Computed values

We ran r2SCAN+rVV10 on polar orthorhombic (Pca21) HfO2 with Ca on 3.12% of the cation sites and compensating vacancies on 1.56% of the O sites (clamped to the polar phase's (111) plane at -2% biaxial strain, in its own lowest orientation, one quasi-random Hf31CaO63 cell) and found that its mean Bader charge on Ca atoms is 1.57 e, its mean Bader charge on Hf atoms is 2.72 e and its mean Bader charge on O atoms is -1.36 e.
When polar Pca2₁ Hf0.5Zr0.5O2 containing Ca on 3.12% of cation sites together with compensating O-site vacancies on 1.56% of O sites (lattice-matched to the polar phase's (111) plane under -1% biaxial strain, own minimum-energy orientation, cation disorder from a single Zr16Hf15CaO63 SQS) is calculated with r2SCAN+rVV10, the mean Bader charge on Ca atoms is 1.58 e, the mean Bader charge on Hf atoms is 2.73 e, the mean Bader charge on Zr atoms is 2.69 e and the mean Bader charge on O atoms is -1.36 e.
We ran r2SCAN+rVV10 on antipolar orthorhombic Pbca ZrO2 with a calcium cation fraction of 3.12% and a compensating oxygen-vacancy concentration of 1.56% of O sites (lattice-matched to the polar phase's (001) plane under -3% biaxial strain, own minimum-energy orientation, cation disorder from a single Zr31CaO63 SQS) and found that its mean Bader charge on Ca atoms is 1.58 e, its mean Bader charge on Zr atoms is 2.68 e and its mean Bader charge on O atoms is -1.34 e.
When polar Pca2₁ Hf0.5Zr0.5O2 containing Ca on 6.25% of cation sites together with compensating O-site vacancies on 3.12% of O sites ((001) layer biaxially strained by -2%, one Hf15Zr15Ca2O62 quasirandom cell, no configurational averaging) is calculated with r2SCAN+rVV10, the mean Bader charge on Ca atoms is 1.58 e, the mean Bader charge on Hf atoms is 2.72 e, the mean Bader charge on Zr atoms is 2.68 e and the mean Bader charge on O atoms is -1.36 e.
When antipolar orthorhombic Pbca ZrO2 with a calcium cation fraction of 6.25% and a compensating oxygen-vacancy concentration of 3.12% of O sites (zero external stress, random alloy modelled by one Zr30Ca2O62 SQS) is calculated with r2SCAN+rVV10, the mean Bader charge on Ca atoms is 1.59 e, the mean Bader charge on Zr atoms is 2.68 e and the mean Bader charge on O atoms is -1.35 e.
We ran r2SCAN+rVV10 on tetragonal P42/nmc Hf0.5Zr0.5O2 with Ca and W substituting 6.25% and 6.25% of the cations, respectively (zero external stress, random alloy modelled by one Hf14Zr14Ca2W2O64 SQS) (remark: the tetragonal cell is distorted, and is tetragonal only on average) and found that its mean Bader charge on Ca atoms is 1.60 e, its mean Bader charge on Hf atoms is 2.74 e, its mean Bader charge on Zr atoms is 2.70 e, its mean Bader charge on W atoms is 3.13 e and its mean Bader charge on O atoms is -1.34 e.
We ran r2SCAN+rVV10 on Ca-doped monoclinic ZrO2 (P21/c) with Ca on 6.25% of cation sites and charge-compensating vacancies on 3.12% of O sites (lattice-matched to the polar phase's (111) plane under +2% biaxial strain, own minimum-energy orientation, cation disorder from a single Zr30Ca2O62 SQS) and found that its mean Bader charge on Ca atoms is 1.57 e, its mean Bader charge on Zr atoms is 2.67 e and its mean Bader charge on O atoms is -1.34 e.
We ran r2SCAN+rVV10 on polar Pca2₁ HfO2 containing Ca on 6.25% of cation sites together with compensating O-site vacancies on 3.12% of O sites (zero external stress, random alloy modelled by one Hf30Ca2O62 SQS) and found that its mean Bader charge on Ca atoms is 1.58 e, its mean Bader charge on Hf atoms is 2.72 e and its mean Bader charge on O atoms is -1.37 e.
We ran r2SCAN+rVV10 on polar Pca2₁ Hf0.25Zr0.75O2 containing Ca on 3.12% of cation sites together with compensating O-site vacancies on 1.56% of O sites (zero external stress, random alloy modelled by one Zr24Hf7CaO63 SQS) and found that its mean Bader charge on Ca atoms is 1.58 e, its mean Bader charge on Zr atoms is 2.69 e, its mean Bader charge on Hf atoms is 2.73 e and its mean Bader charge on O atoms is -1.35 e.
We ran r2SCAN+rVV10 on monoclinic (P21/c) Hf0.5Zr0.5O2 with Ca on 3.12% of the cation sites, compensating vacancies on 1.56% of the O sites and uncompensated vacancies on 3.12% of the O sites (stress-free, one quasi-random Zr16Hf15CaO61 cell) and found that its mean Bader charge on Ca atoms is 1.57 e, its mean Bader charge on Hf atoms is 2.68 e, its mean Bader charge on Zr atoms is 2.56 e and its mean Bader charge on O atoms is -1.36 e.
When Hf0.5Zr0.5O2 in the tetragonal P42/nmc structure with Ca replacing 9.38% of the cations, charge-balanced by vacancies on 4.69% of the O sites (zero external stress, random alloy modelled by one Zr15Hf14Ca3O61 SQS) is calculated with r2SCAN+rVV10 (remark: the tetragonal cell is distorted, and is tetragonal only on average; nearer to cubic than to tetragonal), the mean Bader charge on Ca atoms is 1.60 e, the mean Bader charge on Hf atoms is 2.73 e, the mean Bader charge on Zr atoms is 2.69 e and the mean Bader charge on O atoms is -1.36 e.